Calculated properties

anatase-phase TiO2 in which zirconium replaces 1 of the titanium atoms in 16 formula units, P-4m2 phase, no external stress / DD-PBE0 on r²SCAN+rVV10 geometries (remark: not checked against measurements) / computed energy gap 3.5 eV
amorphous SiO2 with a surface OH density of 4.1 nm⁻², C atom (in C7H18NSi, which has no bond to the surface; bonded to 2 H, N and C; one of 2 alike) of reacted trimethyl(pyrrolidino)silane (turned into C7H18NSi (with H from the slab, with no bond to the surface)), surface coverage 0.69 nm⁻² / r²SCAN ΔSCF on r²SCAN+rVV10 geometries (remark: not checked against measurements; one small patch, and a learned potential made the glass; the surface is metastable, as it has a lower form; other products may be lower) / core-level C 1s binding-energy shift (relative to C bonded to 2 H, N and C in gaseous SiMe3(NC4H8)) 0.70 eV / initial-state part of the C 1s shift (relative to C bonded to 2 H, N and C in gaseous SiMe3(NC4H8)) 1.40 eV / final-state (screening) part of the C 1s shift (relative to C bonded to 2 H, N and C in gaseous SiMe3(NC4H8)) -0.70 eV